Calculated properties

crystal & case & functional & remark & net Bader charge of the titanium atom under attack [e] & partial charge (Bader) on the leaving O [e] \\
\hline
TiO$_2$ in the amorphous state & reaction Ti-O + NH3 → Ti-NH2 + H-O of one molecule with one Ti-O bond, at one 1.78 Å bond picked for a low transition state, with the attacked Ti bonded to 5 O, and the leaving O to 2 Ti at an angle of 131° to the bond, before the molecule comes & r²SCAN+rVV10 & a learned potential made the glass & 2.29 & -1.05 \\